First-principles data

crystal	symmetry	theory	remark	harmonic Gibbs free energy of formation at 200 °C from solid Ti and black phosphorus [eV per atom]	harmonic Gibbs free energy of formation at 300 °C from solid Ti and black phosphorus [eV per atom]	harmonic Gibbs free energy of formation at 400 °C from solid Ti and black phosphorus [eV per atom]
orthorhombic TiP₂ (titanium diphosphide)	Pnma	optB88-vdW//rev-vdW-DF2	not checked against measurements	-0.802	-0.797	-0.792